Computed values

orthorhombic Al₃P₂As (#21) / LDA+SOC / harmonic mean of the directional hole effective masses: 0.297 m_0
GaAlBP3 (P3m1) / AM05 / harmonic mean of the directional hole effective masses: 0.277 m_0
tetragonal Ba₄Ca₂HfO₈ (#139) / HLE17 (remark: doubtful) / harmonic mean of the directional hole effective masses: 1.141 m_0
rhombohedral HgIn₂Se₂ (#166) / mBEEF / harmonic mean of the directional hole effective masses: 0.714 m_0
Al4AsSb3 (I-42m) / PBEsol / harmonic mean of the directional hole effective masses: 0.185 m_0 / Hill-averaged shear modulus GH: 31.10 GPa / VRH Young's modulus: 79.08 GPa / elastic stiffness c11: 86.40 GPa / elastic stiffness c12: 43.27 GPa / elastic stiffness c13: 43.43 GPa
LiAg2Sc3O6 (C2/m) / PBEsol (remark: doubtful) / harmonic mean of the directional hole effective masses: 2.183 m_0
orthorhombic Mg₃HfTi₂Ir₃Ga₃ (#44) / rev-vdW-DF2 (remark: doubtful) / harmonic mean of the directional hole effective masses: 0.590 m_0
cubic LiTaOsGe (#216) / WC / harmonic mean of the directional hole effective masses: 0.485 m_0 / Hill-averaged shear modulus GH: 88.31 GPa / VRH Young's modulus: 231.0 GPa / elastic stiffness c11: 266.5 GPa / elastic stiffness c12: 167.2 GPa
Hg3TeS2 (C2) / rVV10+U / harmonic mean of the directional hole effective masses: 1.016 m_0
monoclinic TlSbF₄ (#5) / r²SCAN (remark: doubtful) / harmonic mean of the directional hole effective masses: 1.772 m_0
orthorhombic Zn₃Se₂Te (#21) / PBEsol / harmonic mean of the directional hole effective masses: 0.205 m_0 / Hill-averaged shear modulus GH: 26.88 GPa / VRH Young's modulus: 70.06 GPa / polycrystalline Poisson's ratio ν (Hill average): 0.303 / longitudinal wave speed cL in a polycrystal: 4.149 km/s
monoclinic AlGa₄NPAs₃ (#8) / HSE06 / harmonic mean of the directional hole effective masses: 0.333 m_0 / excess enthalpy over a mechanical mixture of Cm Ga₅NPAs₃ and Cm Al₅NPAs₃: 27.45 meV per atom